GeH$_2$(OH)-GeH$_3$ as a germanium cluster model, Ge-Ge bond oxidized by CH3CO3H(aq) with HF(aq) (3 additional explicit water molecules, 1 M preassociated etchant, stepwise oxidation) was studied in r²SCAN-D4/SMD//B3LYP-D4 (remark: this method missed its lab check), where its Gibbs energy of the reactant complex relative to the separated reactants (25 °C) equals 15.1 kJ/mol, its Gibbs energy of the first transition state relative to the separated reactants (Ge-O forms and 2 H transfers, 25 °C) equals 38.0 kJ/mol, its Gibbs energy of the intermediate relative to the separated reactants (adduct, 25 °C) equals 22.2 kJ/mol, its Gibbs energy of the second transition state relative to the separated reactants (Ge-O forms, Ge-Ge breaks, O-O breaks and 2 H transfers, 25 °C) equals 65.5 kJ/mol and its Gibbs energy of the product complex relative to the separated reactants (25 °C) equals -361.3 kJ/mol.
The As primary knock-on atom (PKA) in AlAs (space group #216) (PKA coordinated by 4 Al, 144-atom supercell, 0 K, recoil about 3° off [110] and 33° from the direction to a bonded neighbor, impact parameter 0.2 Å with the As atom 4.0 Å ahead, single trajectory, PKA energy 32.6 eV) was studied in r²SCAN molecular dynamics, where its potential energy over the perfect crystal's (at 6.18 fs) equals 1.94 eV, its potential energy over the perfect crystal's (at 8.74 fs) equals 3.82 eV, its potential energy over the perfect crystal's (at 12.78 fs) equals 6.45 eV, its potential energy over the perfect crystal's (at 18.66 fs) equals 6.36 eV, its potential energy over the perfect crystal's (at 26.61 fs) equals 9.16 eV and its potential energy over the perfect crystal's (at 40.96 fs) equals 13.11 eV.
The recoil ejection of H from the surface of Si$_{0.5}$Ge$_{0.5}$(100)-(2×1):H surface (initially one H per dimer atom) with HF added at a coverage of 1.6 nm⁻² (H knocked outward at 0° to the surface normal, no atom higher, 1 H-Ge bond to the substrate, 1.22 nm² supercell at 0 K) was studied in PBEsol on r²SCAN geometries (remark: not checked against measurements), where its frozen-atom removal energy (to take neutral H far away with every atom frozen) equals 3.16 eV.
near-interface V_Si in a SiO$_2$/Si$_{0.75}$Ge$_{0.25}$(110) stack (Si$_{0.75}$Ge$_{0.25}$ strained to Si) (0.8 Å from interface 1 on the Si$_{0.75}$Ge$_{0.25}$ side, 1×O + 3×Si neighbours, ε$_F$ at the Si$_{0.75}$Ge$_{0.25}$ VBM, vs. Si) was studied in HSE06 hybrid DFT (remark: one site in one model; includes a wider rearrangement of the stack; a charge may be bound only by the small cell; not checked against measurements), where its formation energy (charge 0) equals 2.23 eV.
Si-H oxidation in SiH$_2$(SiH$_3$)-H by H$_2$O$_2$ with F⁻ in water (Si cluster model) (3 additional explicit water molecules, 1 M preassociated etchant, stepwise oxidation) was studied in PBE0-D3(BJ)/SMD//B3LYP-D4 (remark: this method missed its lab check), where its Gibbs energy of the reactant complex relative to the separated reactants (25 °C) equals 26.3 kJ/mol, its Gibbs energy of the first transition state relative to the separated reactants (Si-F forms, 25 °C) equals 61.2 kJ/mol, its Gibbs energy of the intermediate relative to the separated reactants (adduct, 25 °C) equals 57.5 kJ/mol, its Gibbs energy of the second transition state relative to the separated reactants (H-O forms, Si-H breaks, O-O breaks and H transfer, 25 °C) equals 110.3 kJ/mol and its Gibbs energy of the product complex relative to the separated reactants (25 °C) equals -389.8 kJ/mol.
Within LAK on r²SCAN geometries, an O atom (bonded to 3 In and 1 Ga; 2.72 Å from the defect) at an O vacancy holding two H (charge +2; as one H on metal and a hydroxyl; the missing O was bonded to 3 Ga; nearest metals Ga at 1.9 Å, Ga at 2.0 Å, Ga at 2.4 Å, In at 3.3 Å and Ga at 3.3 Å) in amorphous In-Ga-O with In:Ga = 1:1 (remark: such values missed their lab check; a learned potential made the glass) is found to have a quadrupole coupling C_Q of ¹⁷O of -1.56 MHz.
Within r²SCAN+rVV10, the band of the bend of NH bonded to two Si (mixed with the antisymmetric Si-N stretch of NH bonded to two Si; the higher in wavenumber of 2 such; one mode per cell) at the reacting site before the step N-H* + Hf(NMe2)4 → N-Hf(NMe2)3* + HNMe2 on amorphous Si$_3$N$_4$ surface terminated with 4.3 NH$_2$ and 4.3 NH groups per nm² (1.2 nm² supercell) (remark: such values missed their lab check in r2SCAN+rVV10; one small patch, and a learned potential made the glass) is found to have a harmonic wavenumber of 1122 cm-1 and a harmonic wavenumber with D in place of H of 991 cm-1.
An ordered monolayer of the sulfonic acid C10H5F17O3S (R-SO3H → RSO3* + H*, R = 1H,1H,2H,2H-perfluorodecyl, H* on a surface anion) on bare anatase TiO2(101) (2.07 molecules per nm², 2 per cell) was studied in rev-vdW-DF2, where its number of gauche bonds in the tails equals 1 per cell, its mean number of bonds to the surface equals 2 per molecule and its mean bond length from the molecule's O to the surface's Ti equals 2.13 Å.
Within r²SCAN+rVV10 on rev-vdW-DF2 geometries, an ordered monolayer of the thiol C6HF5S (R-SH → RS* + ½ H2, R = pentafluorophenyl) on pristine W(110) (remark: this kind of calculation missed its lab check; at one density or more, a packing with broken molecules is lower, so the layer may not last) is found to have a packing density with the lowest energy per molecule (out of 2.83, 3.54 and 4.04) of 2.83 molecules/nm².
substitutional Ge_Hf in a Mo(110)/m-HfO$_2$(010)/Mo(110) stack with 5.6 excess O atoms per nm² (2.8 Å from the electrode's outermost atomic layer at interface 1, bonded to 7 O, 9.4×10¹³ cm⁻²) was studied in LAK (remark: one site in one model; includes another atom's leaving its site), where its number of Bader electrons that the electrode gains from the defect equals -0.94 and its Bader charge of the Ge atom equals 1.43 e.
Within RPBE//rev-vdW-DF2, the step N$_2$O* → NO* + N* on COD-precovered Ru(0001) (1.3 COD/nm²) (1.59 nm² cell, cod: 1,5-cyclooctadiene) (remark: not checked against measurements) is found to have a reaction energy (each species adsorbed separately) of -2.26 eV.
Within r²SCAN on r²SCAN+rVV10 geometries, a C atom (bonded to O and W; one of 5 alike) of intact adsorbed W(CO)6 on bare GaN(10-10) (coverage 1.01 per nm²) (remark: at best metastable, as a reacted form is lower) is found to have a Bader charge of C (ground state) of 0.70 e and a range of the initial-state C 1s shifts over the like atoms (highest less lowest) of 0.38 eV.
Within HSE06 hybrid DFT, an O vacancy with added F near the interface of monoclinic HfO$_2$(001) on amorphous SiO$_2$ (located in the monoclinic-phase HfO$_2$, 0.8 Å off interface #2) (remark: one site in one model; a lower state of another sort isn't counted; not checked against measurements) is found to have a binding energy (positive if bound) relative to a free F atom (Fermi level at the VBM of monoclinic HfO2) of 3.49 eV and a binding energy (positive if bound) relative to a free F atom (Fermi level at mid-gap of monoclinic HfO2) of 6.33 eV.
Within r²SCAN+rVV10, (Sc, Li)-codoped rock-salt MgO (2 Sc and 2 Li replacing Mg, 16 formula units) (lowest-energy config. found, stress = 0, SG C2/m, pseudocubic a ≤ b ≤ c) (remark: not checked against measurements) is found to have a lattice constant a of 4.191 Å, a lattice constant b of 4.225 Å, a lattice constant c of 4.225 Å, a volume per formula unit of 18.70 Å³ and a largest deviation of a cell angle from 90° of 0.1 degrees.
GaAs (F-43m) with a substitutional tin concentration of 1.4×10²¹ cm⁻³ (6.25% of the arsenic sublattice) (periodic neutral impurities, r2SCAN lattice of the undoped host, spin-orbit coupling neglected) was studied in LAK on r²SCAN geometries (remark: not checked against measurements), where its dopant scattering potential for holes (rms matrix element times cell volume, between states 0.78 Å⁻¹ apart and 0.29 eV from the band edge) equals 190 eV Å³.
The etch step CH3F(g) → CH3 (on 3 Ni) + F (on 3 Ni) (CH3F breaking its C-F bond) on bare Ni(111) surface (surface unit cell of 0.83 nm²) was studied in transition-state theory on r²SCAN+rVV10 (remark: not checked against measurements), where its log10 of the rate of crossing the barrier in s⁻¹ (from the gas at 1 Torr, per free site, 25 °C) equals -9.5, its log10 of the rate of crossing the barrier in s⁻¹ (from the gas at 1 Torr, per free site, 250 °C) equals -3.8, its log10 of the rate of crossing the barrier in s⁻¹ (from the gas at 1 Torr, per free site, 600 °C) equals -0.4, its log10 of the rate constant of crossing the barrier in s⁻¹ (from the adsorbed state, 25 °C) equals -4.5, its log10 of the rate constant of crossing the barrier in s⁻¹ (from the adsorbed state, 250 °C) equals 3.3 and its log10 of the rate constant of crossing the barrier in s⁻¹ (from the adsorbed state, 600 °C) equals 7.5.